Computed values

gas-phase dissociative ionization e⁻ + Mo(NtBu)H → MoH + NtBu⁺ (rearranged) + 2 e⁻ | ωB97M-V//ωB97X-D3(BJ) (remark: not checked against measurements; unsure, as CCSD(T) disagrees) | thermochemical reaction threshold ΔE(0 K) 9.98 eV
amorphous In-Zn-O with In:Zn = 2:1, In atom (bonded to 6 O at 2.15 to 2.27 Å), undefected host, quenched structure no. 2 | DFT (r2SCAN) (remark: such values missed their lab check, which had only other elements; a learned potential made the glass) | QCC C_Q for In-115 97 MHz | electric field gradient asymmetry parameter 0.67
non-crystalline InGaZnO4 formed by cooling at 270 kelvin per picosecond, O atom (bonded to 2 In and 1 Zn; 3.11 Å from the defect) at interstitial H (charge -1; as H on metal; nearest metals In at 1.8 Å, In at 2.8 Å, Zn at 3.1 Å, Ga at 3.1 Å and Zn at 3.3 Å) | DFT (r2SCAN) (remark: not checked against measurements; a learned potential made the glass; usually not the lowest form at this charge; without the cell's charged background, about 0.2 eV higher per unit of positive charge; with the core hole its sign may differ) | O 1s binding energy shift in the initial-state approximation, relative to the O mean in the pristine film -0.42 eV | initial-state chemical shift of the O 1s XPS binding energy from the same atom's defect-free value 0.08 eV
B4-type AlN with 16.7% of its cation sites occupied by Y, columnar dopant ordering along the c axis, fully relaxed Al40Y8N48 supercell | DFT (r2SCAN) | static dielectric constant in the c-plane, strain-clamped 9.30 | ε33^S (static) 11.09
amorphous SiOCN with 11% H (modelled as Si40O40N18C10H14), one H2O molecule, at one cell's lowest site, centred 1.97 Å from the nearest atom of the undisturbed glass, closest contact H to O 1.88 Å, at rest | r2SCAN+rVV10 (remark: the glass is a bond-switching model; for the intact gas, which may also react with the glass) | maximum guest harmonic frequency in the frozen-host approximation 3660 cm⁻¹ | 2nd highest harmonic normal-mode frequency of the gas species with the glass network fixed 3590 cm⁻¹ | 3rd largest harmonic wavenumber of the guest species with the host immobilized 1640 cm⁻¹ | 4th highest harmonic eigenfrequency of the guest with the glass immobilised 600 cm⁻¹ | 5th highest harmonic eigenfrequency of the guest with the glass immobilised 560 cm⁻¹ | 6th highest harmonic eigenfrequency of the guest with the glass immobilised 470 cm⁻¹
orthorhombic dimolybdenum carbide, r²SCAN geometry, a < c < b setting | r2SCAN with spin–orbit coupling | ρλ along the a axis at constant λ 9.99 ×10⁻¹⁶ Ω m² | ρλ along the b axis at constant λ 14.1 ×10⁻¹⁶ Ω m² | ρ₀λ product along c (constant mean free path approximation) 9.66 ×10⁻¹⁶ Ω m² | ratio λ/⟨σ⟩ of mean free path to direction-averaged conductivity (constant λ) 10.9 ×10⁻¹⁶ Ω m²
pristine TiN(100), reaction Mo(C6H6)2 → C12H11Mo* + H* (by C-H scission, on the surface's metal atoms) at a full inhibitor layer of aniline (bound by aniline → C6H6N* + ½ H2; 4.5 per nm²), A = 1.78 nm² per cell | r2SCAN+rVV10 (remark: a spectator ligand has slipped on or left its metal) | Bader charge on the reacting Ti atom in the transition state 1.93 e | Bader charge on the reacting C atom in the transition state -0.50 e | Bader charge on the reacting H atom in the transition state 0.39 e
θ-aluminum oxide, Al vacancy, charge 0, spin 3/2, on the Al site with 4 O at a mean 1.77 Å, about C2 symmetry, nucleus: Al with 6 O at 1.85 to 2.02 Å, 1.9 Å from the atom with the most spin, mean of 4 alike | hybrid DFT (HSE06) (remark: the ground state is unsure; the isotropic part lacks core polarization) | ²⁷Al isotropic hyperfine coupling constant -8.03 MHz | axial part b of the aluminum-27 hyperfine interaction (A∥ = A_iso + 2b) 0.41 MHz
beta-silicon nitride, Au interstitial defect, q = -1 | DFT (r2SCAN) (remark: such values missed their lab check) | N 1s core-electron binding energy shift ΔCEBE referenced to defect-free bulk (initial-state model, mean of 3 atoms at a distance of 2.6 Å from the defect centre) -0.38 eV | N 1s core-electron binding energy shift ΔCEBE referenced to defect-free bulk (initial-state model, mean of 6 atoms at a distance of 2.9 Å from the defect centre) -0.45 eV | N 1s core-electron binding energy shift ΔCEBE referenced to defect-free bulk (initial-state model, mean of 3 atoms at a distance of 4.4 Å from the defect centre) -0.53 eV
a free-standing (010) film of 6 cation layers cut from polar orthorhombic (Pca21) HfO2, polar axis c, with 1 × (3 O replaced by 2 N) on each face per 26 Å² cell | r2SCAN+rVV10 (remark: not checked against measurements) | surface stress f along the 5.04 Å cell axis (f > 0 for tension) -1.32 N/m | τ⊥ (surface stress normal to the 5.04 Å cell edge, tension positive) 2.30 N/m | absolute shear surface stress along the 5.04 Å lattice vector 5.37 N/m
orthorhombic Hf0.5Zr0.5O2(100) on amorphous SiO2, O atom (bonded to 2 Hf at 2.06 to 2.11 Å and 1 Zr at 2.14 Å; 2.7 Å from the defect's centre; 5.7 Å into the orthorhombic Hf0.5Zr0.5O2 from the interface) at an O vacancy (charge +1; spin moment 1 μB; 3.0 Å into the orthorhombic Hf0.5Zr0.5O2 from the interface) in a stack | HSE06 ΔSCF (remark: atoms' shifts narrowly missed their lab check; one small model of the interface; the alloy is an ordered stand-in; the mean of any spin-split line) | O 1s CLS vs. the same atom with the defect absent 0.16 eV
magnesium oxide (MgO), Mg vacancy, charge 0, spin 1, about D4h symmetry, nucleus: O with 5 Mg at 2.14 to 2.23 Å, with the most spin, mean of 2 alike | PBEsol on HSE06 geometries (remark: HSE06, which gave the structure, may spread the hole too far) | isotropic hyperfine parameter a for ¹⁷O -11.3 MHz | oxygen-17 anisotropic hyperfine constant b, defined by A∥ = a + 2b -34.2 MHz | quadrupolar coupling constant χ of oxygen-17 -7.92 MHz | net spin within the atom's Voronoi cell 0.467 electrons
a-SiCN:H with 39 at.% H (modeled as Si36N22C28H54), reaction Si-H + HF → Si-F + H2 of one molecule with one Si-H bond, one site selected for low TS energy, d(Si–H) = 1.5 Å, attacked Si with 1 H, 2 N and 1 C neighbors, leaving H with 1 Si | r2SCAN+rVV10 (remark: not checked against measurements; the glass is a bond-switching model) | E(pre-reaction complex) − E(empty glass) − E(free molecule) -0.43 eV
LiIr (space group P-6m2) | DFT (PBEsol) (remark: not checked against measurements) | ρλ along the a axis at constant λ 5.30 ×10⁻¹⁶ Ω m² | ρ₀λ product along c (constant mean free path approximation) 888 ×10⁻¹⁶ Ω m² | direction-averaged ρ₀λ product (constant mean free path approximation) 7.92 ×10⁻¹⁶ Ω m²
bare Ru(0001) slab, Ti atom (in C6H18N3Ti; bonded to 3 N, and to 3 Ru of the surface) of the adsorbed product of the step Ti(NMe2)4 → Ti(NMe2)3* + NMe2*, 0.99 nm⁻² coverage | RPBE ΔSCF on r2SCAN+rVV10 geometries (remark: not checked against measurements; the product may have lower forms; less sure for a transition metal in a compound) | core-level Ti 2p3/2 binding-energy shift (relative to Ti bonded to 4 N in gaseous Ti(NMe2)4, after adding the adsorbate-free surface's work function) -0.99 eV
amorphous Si2N2O network, one Ne atom, at the minimum-energy site of one simulation cell, centre 3.19 Å from the closest atom of the guest-free glass, closest contact Ne···O = 3.19 Å | rev-vdW-DF2 on r2SCAN+rVV10 geometries (remark: not checked against measurements; a learned potential made the glass) | binding energy of the dissolved species in the host (free gas as zero, negative if bound) -0.14 eV
monoclinic ZrO2 (space group P21/c), Zn on Zr's site, charge -2, atom: O with 2 Zr at 1.99 to 2.01 Å and 1 Zn at 2.20 Å, 2.2 Å from the defect | DFT (r2SCAN) | net Bader charge on O in the ground state -1.28 e | Δq_Bader(O) relative to the pristine bulk 0.02 e
aqueous equilibrium [Ce(NH2OH)(H2O)7]³⁺ ⇌ [Ce(NH2O)(H2O)6]²⁺ + H2O + H⁺, ligand, in any protonation state: hydroxylamine | r2SCAN-D4/SMD//B3LYP-D4 with 12 explicit outer waters (remark: the same calculation in ωB97M-V/SMD missed its lab check; the method's mean absolute error on like measurements is 2.6 log units; Ce's f orbital was held fixed, which can move it by several kJ/mol) | ionisation constant pKa at 25 °C 4.8
hydroxylated rutile SnO2(110), with 4.7 terminal OH and 4.7 bridging OH per nm², after adsorbing 6.2 HF per nm², surface area of 1.29 nm² per cell | HSE06//r2SCAN+rVV10 (remark: sensitive to the slab's thickness) | valence band maximum of the slab's upper half relative to vacuum -8.80 eV | E_CBM − E_vac for the slab's top half -5.40 eV
H-precovered Si0.25Ge0.75(001)-(2×1), reaction site excepted, reaction Ge2H6(g) → GeH3* + GeH3* (dissociative adsorption) at the two atoms of one dimer (bare Si and bare Si), A = 2.51 nm² per surface cell | rev-vdW-DF2//r2SCAN+rVV10 (remark: not checked against measurements; one random arrangement of the alloy) | adsorption energy of the reactant before it reacts (negative values mean binding) -0.50 eV | best-site reaction energy, separated reactants to product (best of the sites found) -2.36 eV
the gas-phase ligand exchange TaF5 + SiH2I2 → TaF4I + SiH2FI | PW6B95-D3(BJ)//ωB97X-D3(BJ) (remark: not checked against measurements) | enthalpic barrier at 298 K from infinitely separated reactants along the singlet reaction path 34.4 kJ/mol
low-cristobalite SiO2(101) with surface chlorine at an areal density of 4.9 nm⁻², reacted atomic O (turned into ClO (with Cl from the slab, on Si)), 0.61 nm⁻² coverage | r2SCAN on r2SCAN+rVV10 geometries (remark: other products may be lower) | change in the vacuum energy level from the adsorbate-free to the adsorbate-covered surface -0.01 eV
the gas-phase reaction Mo(OtBu)5 → Mo(OtBu)4 + OtBu | a collision-limit estimate on ωB97M(2)//PBE0-D3(BJ) (remark: not checked against measurements; a ground state's spin is unsure) | log10 of an upper bound on the high-pressure rate constant in s⁻¹ at 200 °C -9.5 | log10 of an upper bound on the high-pressure rate constant in s⁻¹ at 300 °C -4.3 | log10 of an upper bound on the high-pressure rate constant in s⁻¹ at 400 °C -0.6
the Σ51 (772)[1-10] symmetric tilt grain boundary in bcc Mo | LAK + Landauer transport (remark: the same calculation in r2SCAN missed its lab check) | specific resistance 0.937 fΩ m² | mean probability of electron backscattering at the interface 51.5 % | Landauer–Büttiker conductance per unit area 0.5498 ×10¹⁵ S/m²
near-interface oxygen vacancy in a-Al2O3/a-SiO2, distance to interface 1 = 4.4 Å, in a-Al2O3, Al coordination number 3 | hybrid DFT (HSE06) (remark: one site in one model) | total spin magnetization in charge state -2 0.00 Bohr magnetons | shortest distance between Al atoms on opposite sides of the vacancy, charge state -2 2.60 Å
Ir(111) with one fcc-bound O atom per four top-layer Ir atoms (2×2 periodicity), C atom (bonded to H, 2 C and Ru, and to Ir of the surface) of intact adsorbed Ru(EtCp)2, 0.98 nm⁻² coverage | r2SCAN+rVV10 (remark: partly dissociated, with a bond stretched by over 18%) | C-H bond distance 1.28 Å | C-C bond distance 1.47 Å | C-Ru bond distance 2.19 Å | C(adsorbate)-Ir(surface) bond distance 2.10 Å | z coordinate relative to the highest non-hydrogen atom of the slab without adsorbate 1.0 Å
the reaction AlH2Br* → AlH2* + Br* on Al-terminated Al3Ta(110) | rev-vdW-DF2 | transition-state Al–Br bond length for the bond being broken 4.67 Å | magnitude of the imaginary frequency at the transition state in the rigid-slab approximation 14 cm⁻¹ | q_Bader(ads) at the TS -1.10 e | ΔZPE‡ (forward) -0.04 eV
the aqueous cleavage of the Sn-O bond of Sn(OH)3-OIn(OH)2(H2O) (a cluster model of an oxide of In, Ga, Zn or Sn, such as IGZO or ITO) by HF with H3O⁺, 3 further explicit waters, etchant at 1 mol/L, its parts already together, a path on which the metal first binds the new group | LC-ωPBE-D3(BJ)/SMD//B3LYP-D4 (remark: this method missed its lab check; the change with temperature is unreliable; the metal has fewer neighbors than in many solids, so may react far more easily than its film; the metal may hold too few waters; ωB97M-V's barriers on metals are below measured ones; forms with a further bridge, which can be much lower, were left out) | decadic logarithm of the Eyring–Polanyi rate per bond in s⁻¹ at 80 °C with the pre-formed etchant complex at 1 mol dm⁻³ 4.7
two-atom system of uncharged K and Fe in free space, lowest state found, φ defined by V(r) = (Z_1Z_2e²/4πε_0r)φ(r) | scalar-relativistic r2SCAN (remark: not checked against measurements) | screening function at an interatomic distance of 0.2 Å 0.263 | screening function at an interatomic distance of 0.25 Å 0.206 | screening function at an interatomic distance of 0.3 Å 0.160 | screening function at an interatomic distance of 0.35 Å 0.125 | screening function at an interatomic distance of 0.4 Å 0.0994 | screening function at an interatomic distance of 0.45 Å 0.0807
H-Si(100) surface (2×1, 1 H on each dimer atom), etch step (*Si)2(*SiH)SiBr + HBr(g) → (*Si)2SiBr2 + *SiH2 (HBr breaking the Si-Si dimer bond), simulation cell of 1.18 nm² | r2SCAN+rVV10 (remark: its k-points omit Γ, so the gap may be too wide) | slab HOMO energy vs. vacuum before the reaction step -5.45 eV | E_LUMO (slab, before reaction, vs. vacuum) -3.78 eV | top of the slab's occupied states relative to vacuum at the end of the step, with any evolved gas removed -5.41 eV | vacuum-referenced energy of the slab's lowest unoccupied state after reaction and desorption of any volatile product -3.68 eV
gas-phase reaction MoOCl4 + SiF(OSiH3)3 → MoOCl3F + SiCl(OSiH3)3, second reactant: a molecular model of a fluoride; surface modeled: silica | ωB97M-V//ωB97X-D3(BJ) (remark: not checked against measurements) | enthalpy change of the reaction at 298 K 33.5 kJ/mol | Gibbs free energy of reaction at 100 °C and 1 bar 22.9 kJ/mol | Gibbs free energy of reaction at 200 °C and 1 bar 20.6 kJ/mol | Gibbs free energy of reaction at 300 °C and 1 bar 18.3 kJ/mol | Gibbs free energy of reaction at 400 °C and 1 bar 16.0 kJ/mol
amorphous 1:1:4 indium-gallium-zinc oxide, Zn atom (neighbours O at 1.85, 1.89 and 1.92 Å; nearest metal Zn at 2.77 Å; 2.44 Å from the defect) at an O vacancy (charge +2; the missing O was bonded to 1 In and 3 Zn; nearest metals Zn at 2.4 Å, Zn at 2.4 Å, Zn at 2.4 Å, In at 2.6 Å and Zn at 3.1 Å) | DFT (r2SCAN) (remark: such values missed their lab check; a learned potential made the glass; includes a lasting rearrangement of the glass) | ⁶⁷Zn NMR quadrupolar coupling parameter C_Q 54.8 MHz | electric field gradient asymmetry parameter 0.36